First-principles data

At the LAK on r2SCAN geometries level, a Ga atom (bonded to 4 O; 2.89 Å from the defect) at interstitial H (charge -1; as H on metal; nearest metals Ga at 1.6 Å, In at 1.9 Å, Ga at 2.9 Å, In at 3.3 Å and Ga at 3.4 Å) in In-Ga-Zn oxide (amorphous, 2:3:1 metal atomic ratio) (remark: such values missed their lab check; a learned potential made the glass; usually not the lowest form at this charge; includes a lasting rearrangement of the glass) shows a NQCC C_Q for Ga-71 of 16.0 MHz.